Simulation summary

Within DFT-PBEsol, a thin (100)-oriented layer of Cr5 Mn1 (about 13 Å thick ({100} on the underlying cubic axes), with Fe for the outermost Cr) (remark: doubtful) is found to have an average nearest-neighbor distance ⟨dNN⟩ of 2.400 Å, a geometric thickness (center to center of the outermost atoms) of 11.05 Å and a nearest-neighbour distance from a substitution site to the rest of the slab of 2.373 Å.
Within DFT (r2SCAN), the (1 0 0) Bi1 Ir1 S1 surface (Pca21, no. 29) (6.1 Å film) is found to have an average nearest-neighbor distance ⟨dNN⟩ of 2.424 Å, a distance between the top and bottom atomic planes of the slab of 4.786 Å and a shortest interatomic distance d_min of 2.302 Å.
the (1 0 0) Pd5 V2 surface (C2/c, no. 15) (12.1 Å film) was studied in DFT (r2SCAN), where its average nearest-neighbor distance ⟨dNN⟩ equals 2.639 Å, its distance between the top and bottom atomic planes of the slab equals 11.18 Å and its shortest interatomic distance d_min equals 2.606 Å.
the (10-10) Hf1 N2 Ta1 surface (P-3m1, no. 164) (10.3 Å film) was studied in DFT (r2SCAN), where its average nearest-neighbor distance ⟨dNN⟩ equals 2.119 Å, its distance between the top and bottom atomic planes of the slab equals 8.238 Å and its shortest interatomic distance d_min equals 2.095 Å.